Calculated properties

Compound & Symmetry & Theory & Remark & Result \\
\hline
Cs2KSn2Cl7 & I4/mmm, no. 139 & r2SCAN+rVV10 shifted to the HSE06 gap & - & long-wavelength index of refraction 2.01; high-frequency relative permittivity 4.06; refractive index at 589 nm 2.23; zero-frequency electronic birefringence Δn(0) 0.138; refractive-index anisotropy at 589 nm 0.275; energy at which direct absorption first reaches 1 per micrometre 1.89 eV \\
Cs2Ba2(CO3)3 & I213, no. 199 & r2SCAN & - & mean Bader charge on cesium atoms 0.89 e; mean Bader charge on barium atoms 1.68 e; mean Bader charge on carbon atoms 2.31 e; mean Bader charge on oxygen atoms -1.34 e \\
Fr2TlLuF6 & Fm-3m, no. 225 & r2SCAN + spin-orbit coupling & - & spin-splitting energy ΔE (VB) 0.00 meV; valence-band spin-splitting coefficient α 0.00 eV Å; spin splitting of the conduction band 0.00 meV; conduction-band spin-splitting coefficient α 0.00 eV Å \\
LaCoCuAl5 & Imm2 & r2SCAN & metallic, and in good metals electrons carry most of the heat & K/μ 1.53; longitudinal wave speed cL 6.18 km/s; transverse acoustic velocity 3.65 km/s; average elastic wave velocity vm 4.04 km/s; characteristic Debye temperature Θ 466 K; minimum lattice thermal conductivity 1.1 W m⁻¹ K⁻¹ \\